We ran r2SCAN on the trigonal NaZr<sub>6</sub>N<sub>3</sub>S<sub>6</sub>(0001) surface in P-31m and found that its surface energy is 0.24 J/m². We ran r2SCAN on monoclinic Pd<sub>5</sub>RuTe<sub>4</sub> in C2 and found that its density is 8.92 g/cm³, its cohesive energy is 3.88 eV/atom and its states at Fermi level is 0.505 per eV per atom. We ran r2SCAN on hexagonal LuAlO<sub>3</sub> in P6<sub>3</sub>cm and found that its density is 7.39 g/cm³, its energy above competing phases is 69 meV/atom and its cohesive energy is 6.81 eV/atom. Experiment gives LuAlO3 (perovskite, Pnma) a density of 8.3 g/cm³ (single crystal, Ce-activated). We ran r2SCAN on rhombohedral TiWC<sub>2</sub> in R-3m and found that its energy of formation is -0.56 eV per atom. When MgZn4S5 in P21 is calculated with r2SCAN, the net moment is 0.00 μB per atom. We ran HSE06 on orthorhombic BaGeSiO<sub>5</sub> in Pna2<sub>1</sub> and found that its computed band gap is 5.81 eV. We ran HSE06 on trigonal Bi<sub>3</sub>Mg<sub>2</sub>Br<sub>4</sub> in P3 and found that its computed band gap is 0.32 eV. We ran r2SCAN on Pd3Al in Pm-3m and found that its bulk modulus is 182 GPa. When Al3VO6 in R3 is calculated with HSE06, the net moment is 0.00 μB per atom. We ran r2SCAN+rVV10 on Sr<sub>3</sub>Cr<sub>2</sub>Ge<sub>3</sub>O<sub>12</sub> garnet and found that its net moment is 0.00 μB per atom. We ran r2SCAN+D4 on trigonal Pt<sub>2</sub>Te in P-3m1 and found that its net moment is 0.00 μB per atom. We ran r2SCAN+rVV10 on CsAcO2 in P4/nmm and found that its energy of formation is -2.66 eV per atom. We ran r2SCAN on orthorhombic Na<sub>3</sub>InV<sub>2</sub>O<sub>8</sub> in Pnnm and found that its volume is 13.1 Å³ per atom. When tetragonal VW<sub>12</sub>Pb in I4/mmm is calculated with r2SCAN, the net moment is 0.00 μB per atom. We ran r2SCAN on rhombohedral HfV<sub>4</sub>O<sub>12</sub> in R-3 and found that its net moment is 0.00 μB per atom. We ran G0W0@r2SCAN, with spin-orbit coupling where it matters, at 300 K on orthorhombic ordered Sb<sub>2</sub>Te<sub>0.5</sub>Se<sub>2.5</sub> in Pmn2<sub>1</sub> (start: r²SCAN, carriers: electrons) and found that its density-of-states mass of the electrons by G0W0 is 1.08 mₑ. When a neutral Hf vacancy in Lu2Hf2O7 in C2/m is calculated with r2SCAN, the change of the net moment by a vacancy is 0.00 μB. We ran r2SCAN on Y3Sc2Ga3O12 in P31m and found that its energy of formation is -3.19 eV per atom. When tetragonal TlAg<sub>2</sub>Se<sub>2</sub> in I4/mmm is calculated with r2SCAN, the net moment is 0.00 μB per atom. We ran r2SCAN on rhombohedral Mg<sub>12</sub>Pt<sub>8</sub>Zn<sub>5</sub> in R3m and found that its net moment is 0.00 μB per atom. When tetragonal KCaNi<sub>4</sub>P<sub>4</sub> in P4/mmm is calculated with r2SCAN, the density is 4.45 g/cm³, the energy above competing phases is 46 meV/atom, the cohesive energy is 4.23 eV/atom and the states at Fermi level is 0.57 per eV per atom. When trigonal SrCa<sub>2</sub>Al<sub>6</sub>C<sub>6</sub> in P-31m is calculated with r2SCAN, the energy of formation is -0.30 eV per atom. We ran r2SCAN on Al5O6(AsO4) in P-1 and found that its density is 3.97 g/cm³, its energy above competing phases is 33 meV/atom and its cohesive energy is 5.93 eV/atom. When monoclinic ZnSiS<sub>3</sub> in C2/m is calculated with r2SCAN+U, scaled to measurement, the energy of Mn²⁺'s emission from r2SCAN+U is 1.91 eV.